| compound | space group | functional | result |
|---|---|---|---|
| Na4WO5 | P-1 | DFT-r2SCAN | tungsten 5d occupation number per atom 3.1; tungsten 5d band centre (filled states only, valence band top at zero) -3.81 eV; oxygen 2p occupation number per atom 5.1; oxygen 2p band centre (filled states only, valence band top at zero) -1.78 eV |
| Ca3LaCr2Ti2O12 | P1 | r2SCAN+U | titanium 3d occupation number per atom 1.9; titanium 3d band centre (filled states only, valence band top at zero) -4.03 eV; oxygen 2p occupation number per atom 5.0; oxygen 2p band centre (filled states only, valence band top at zero) -3.10 eV |
| Y$_{2}$Cu$_{4}$Ga$_{3}$Al | No. 115 | DFT-r2SCAN | yttrium 4d occupation number per atom 2.1; centroid of the occupied Y 4d PDOS (E$_{F}$ = 0) -2.27 eV; copper 3d occupation number per atom 9.7; centroid of the occupied Cu 3d PDOS (E$_{F}$ = 0) -3.44 eV; gallium 4s occupation number per atom 1.2; centroid of the occupied Ga 4s PDOS (E$_{F}$ = 0) -6.72 eV |
| Rb$_{2}$CaZn$_{2}$O$_{4}$ | No. 12 | DFT-r2SCAN | rubidium 4p occupation number per atom 6.0; rubidium 4p band centre (filled states only, valence band top at zero) -10.38 eV; zinc 3d occupation number per atom 9.9; zinc 3d band centre (filled states only, valence band top at zero) -5.03 eV; oxygen 2p occupation number per atom 5.4; oxygen 2p band centre (filled states only, valence band top at zero) -1.64 eV |